* barium zirconate (I4/mcm, #140): GW (G0W0@PBEsol) calculated band gap 4.82 eV; vs experimental value: BaZrO3 (cubic perovskite, Pm-3m): band gap 5.3 eV